Calculated properties

Formula  System  Functional  Result
the intermediate in the aqueous oxidation of the Si-Si bond of Si(NH2)3-SiH3 (a cluster model of silicon-rich nitride) by H2O2  3 further explicit waters, etchant at 1 mol/L, multistep oxidation; at this point: adduct  ωB97M-V/SMD//B3LYP-D4  Wiberg bond order between the central Si and the leaving Si 0.86; intrinsic atomic orbital partial charge on the central silicon atom 1.38 e; IAO charge on the leaving Si 0.27 e; bond order (Wiberg) of the new Si–O linkage 0.54
the third transition state in the aqueous cleavage of the Si-Si bond of SiF3-SiH3 (a cluster model of silicon) by HF2⁻ with NH4⁺  3 further explicit waters, etchant at 1 mol/L, its parts already together, associative path; at this point: Si-Si breaks and H transfer  ωB97M-V/SMD//B3LYP-D4  Wiberg bond order between the central Si and the leaving Si 0.20; intrinsic atomic orbital partial charge on the central silicon atom 2.01 e; IAO charge on the leaving Si -0.19 e
solute Si(OH)<sub>3</sub>-SiH(SiH<sub>3</sub>)<sub>2</sub> in liquid H2O  before any attack on the bond shown by the dash  ωB97M-V/SMD//B3LYP-D4  Wiberg bond order between the central Si and the leaving Si 0.88; intrinsic atomic orbital partial charge on the central silicon atom 1.58 e; IAO charge on the leaving Si -0.10 e; highest occupied MO energy -9.696 eV; lowest virtual orbital energy ε<sub>L</sub> (possibly a diffuse state) 0.729 eV
second intermediate in the aqueous cleavage of the Si-Si bond of SiF2-Si on an edge of a ten-atom cage cut from silicon and capped with H, as on a (100) face (a cluster model of silicon) by acid hydrolysis with H3O⁺  3 further explicit waters, etchant at 1 mol/L, associative path; at this point: adduct  ωB97M-V/SMD//B3LYP-D4  Wiberg bond order between the central Si and the leaving Si 0.90; intrinsic atomic orbital partial charge on the central silicon atom 1.20 e; IAO charge on the leaving Si -0.03 e; bond order (Wiberg) of the new Si–O linkage 0.65
first transition state of aqueous hydrolytic scission of the Si-Si bond in Si(OH)<sub>3</sub>-SiF<sub>3</sub>, a silicon cluster model  3 further explicit waters, in pure water, associative path; at this point: Si-O forms  ωB97M-V/SMD//B3LYP-D4  Wiberg bond order between the central Si and the leaving Si 0.80; intrinsic atomic orbital partial charge on the central silicon atom 1.50 e; IAO charge on the leaving Si 1.57 e; Wiberg bond index of the forming Si–O bond 0.19
second transition state (TS2) of Si–Si bond oxidation by H<sub>2</sub>SO<sub>5</sub> in water, SiH<sub>2</sub>(OH)–SiH<sub>3</sub> cluster model of Si  3 further explicit waters, etchant at 1 mol/L, its parts already together, multistep oxidation; at this point: Si-O forms, Si-Si breaks, O-O breaks and 2 H transfers  ωB97M-V/SMD//B3LYP-D4  Wiberg bond order between the central Si and the leaving Si 0.71; intrinsic atomic orbital partial charge on the central silicon atom 0.95 e; IAO charge on the leaving Si 0.42 e
intermediate in the aqueous cleavage of the Si-Si bond of SiH2(OH)-SiH3 (a cluster model of silicon) by HF with H3O⁺  3 further explicit waters, etchant at 1 mol/L, its parts already together, associative path; at this point: adduct  ωB97M-V/SMD//B3LYP-D4  Wiberg bond order between the central Si and the leaving Si 0.98; intrinsic atomic orbital partial charge on the central silicon atom 0.88 e; IAO charge on the leaving Si 0.35 e; bond order (Wiberg) of the new Si–F linkage 0.49